First-principles data

r²SCAN+rVV10 run on single Mg adatom on a free-standing pristine GaSe monolayer (remark: not checked against measurements) finished: barrier to pass through the sheet from its deepest site = 1.94 eV
DFT (LDA) run on bilayer α-In2Se3 with oppositely polarized layers (tetrahedral sides outward) sliding from AbBcA BaCcB into AbBcA CbAaC registry, ε_biaxial = +4%, registry given bottom first, anions in caps (remark: not checked against measurements; rough, as the gap is nearly or fully closed) finished: energy of a shear domain wall (Frenkel-Kontorova model) = 0.767 eV/nm, energy of a tensile domain wall (Frenkel-Kontorova model) = 1.359 eV/nm, width of a tensile domain wall (Frenkel-Kontorova model) = 4.64 nm
PBEsol on rescaled r²SCAN geometries run on hexagonal ruthenium (Ru) (P63/mmc), freestanding (10-10) thin film (t = 2.35 nm), thickness 20 atomic layers, two Ru-terminated surfaces, each cut 0.78 Å above the underlying layer, T = 300 K, I ∥ [1-210] (remark: not checked against measurements; functionals differ widely on its moments) finished: ballistic conductance per width = 37.5 G₀/nm, ballistic conductance per cross-sectional area = 1.24 ×10¹⁵ S/m², ratio to the bulk's ballistic conductance per area = 0.846, ratio to the bulk's conductivity (at the same constant relaxation time) = 0.658, share of the ballistic conductance in the better-conducting spin channel = 50 %
rev-vdW-DF2 with HSE06 band edges run on silicon-I, Ce_Si, atoms exchanged with reservoirs of the pure elements (remark: not converged with the cell's size; not checked against measurements) finished: formation energy with Fermi level in mid gap = 2.73 eV, most stable charge with Fermi level in mid gap = 1 e
PBE0-D3(BJ) run on gas-phase reaction Se(SiMe3)2 + NH3 → Se(SiMe3)(NH2) + SiHMe3 (remark: not checked against measurements; a lower saddle may have been missed; the barrier from the reactants' complex may be much higher) finished: activation enthalpy at 298 K (one step, from separated reactants) = 371.0 kJ/mol, activation entropy at 298 K and 1 bar (one step, from separated reactants) = -123 J/(mol K)
ωB97M-V//r²SCAN+rVV10 run on atomic F adsorbed on chlorinated monoclinic HfO2(-111), with 2.3 terminal Cl and 6.9 bridging Cl per nm², θ = 0.76 nm⁻² (remark: not checked against measurements) finished: adsorption energy (negative if bound) = -2.98 eV, adsorption energy (against half a free F2 molecule) = -2.17 eV
DFT-PBEsol run on a-SiO2 surface at a coverage of 4.1 OH/nm², band of the symmetric C-H stretch of CH3 bonded to N (2 modes per cell) at the reacting site after the step O-H* + O-Hf(NEtMe)3* → (O)2Hf(NEtMe)2* + HNEtMe (earlier: Hf(NEtMe)4 binds at O-H and loses NEtMe as HNEtMe), simulation cell of 1.5 nm² (remark: not checked against measurements; one small patch, and a learned potential made the glass; the product may have lower forms; rough, from few k-points) finished: infrared intensity (per cell, summed over both in-plane directions) = 82 km/mol
rev-vdW-DF2 on r²SCAN+rVV10 geometries run on amorphous phase of TiO2, one H2O molecule, bottleneck geometry for a single cell: centre to nearest atom of the empty glass 1.88 Å, shortest guest–glass separation H···O 1.32 Å (remark: not checked against measurements; a learned potential made the glass; for the intact gas, which may also react with the glass; the gas reacts beyond the saddle; a lower path may be missing) finished: barrier to permeation (highest point of the easiest path through the glass, relative to the free gas) = 1.53 eV, barrier to diffusion (highest point of the easiest path through the glass, relative to the lowest site) = 2.16 eV
HSE06+rVV10 on r²SCAN+rVV10 geometries run on single Y adatom on a free-standing pristine InSe monolayer, landing site, 64 atoms in the sheet supercell finished: highest filled level relative to the vacuum (on the atom's side) = -4.68 eV, lowest empty level relative to the vacuum (on the atom's side) = -3.95 eV
DFT (r2SCAN) run on amorphous In-Ga oxide (In:Ga = 1:5), Ga atom (bonded to 4 O and 1 H; to 5 O without the defect; 2.03 Å from the defect) at an O vacancy holding two H (charge +2; as one H on metal and a hydroxyl; the missing O was bonded to 1 In and 3 Ga; nearest metals Ga at 1.9 Å, Ga at 2.2 Å, Ga at 2.3 Å, In at 2.5 Å and Ga at 3.6 Å) (remark: not checked against measurements; a learned potential made the glass; without the cell's charged background, about 0.2 eV higher per unit of positive charge; with the core hole its sign may differ) finished: initial-state Ga 1s binding-energy shift (relative to its element's mean in the defect-free film) = 0.57 eV, initial-state Ga 1s binding-energy shift (relative to the same atom without the defect) = 0.43 eV
DFT (r2SCAN) run on a-InGaZnO4 (low density, 5.24 g/cc), Zn atom (with a share of the trapped electrons; neighbours O at 1.99, 2.03 and 2.12 Å; nearest metal Ga at 2.46 Å; 4.63 Å from the defect) at interstitial H (charge -1; as a hydroxyl; nearest metals In at 2.6 Å, In at 2.6 Å, Ga at 2.7 Å, Ga at 2.8 Å and In at 2.8 Å) (remark: such values missed their lab check; a learned potential made the glass; metals trap two of the electrons, and in HSE06 such forms are almost never as stable as charge +1) finished: quadrupole coupling C_Q of ⁶⁷Zn = 21.4 MHz, field-gradient asymmetry η = 0.38
LDA on r²SCAN+rVV10 geometries run on shorted SrMoO3(001)/PbZr0.5Ti0.5O3(001)/SrMoO3(001) MFM stack (tetragonal P4mm ferroelectric, MoO2 electrode termination), 17 cation planes thick, ending in PbO, ordered alloy, cubic perovskite SrMoO3 strained to fit the film, abrupt single-domain model (remark: the same calculation in HSE06 missed its lab check; sensitive to spin; carriers spilled into the film in r2SCAN+rVV10, so barriers and fields reflect a pinned band edge, not the interface) finished: electron barrier (interface that the polarization points away from) = 0.58 eV, electron barrier (interface that the polarization points toward) = -0.38 eV, hole barrier (interface that the polarization points away from) = 1.77 eV, hole barrier (interface that the polarization points toward) = 2.74 eV
r²SCAN+rVV10 run on one Ni adatom on free-standing monolayer 1H-MoS2 with a pore made by emptying the three S columns around one ring, landing site, 75 atoms in the sheet supercell finished: highest filled level relative to the vacuum (on the atom's side) = -5.74 eV, lowest empty level relative to the vacuum (on the atom's side) = -5.23 eV
RPBE + Boltzmann transport run on half-Heusler MgCuSn (remark: the same calculation in r2SCAN missed its lab check) finished: electron mean free path at 295 K, as ρλ over the phonon-limited resistivity = 16.7 nm, current-weighted electron mean free path at 295 K = 17.5 nm
ωB97M-V/SMD//B3LYP-D4 with 12 explicit outer waters run on [WO2F2(OH)(H2O)]⁻ in aqueous solution, geometry: octahedral, multiplicity: 1 finished: total intrinsic atomic orbital charge on the outer waters = -0.09 e
DFT (r2SCAN) run on NiAs-type CuSn (remark: not checked against measurements) finished: ballistic conductance per area (across the (0001) plane) = 0.805 ×10¹⁵ S/m², ballistic conductance per area (across the (10-10) plane) = 0.841 ×10¹⁵ S/m², ballistic conductance per area (across the (11-20) plane) = 0.843 ×10¹⁵ S/m², ballistic conductance per area (across the (10-11) plane) = 0.813 ×10¹⁵ S/m², ballistic conductance per area (mean over all planes) = 0.814 ×10¹⁵ S/m²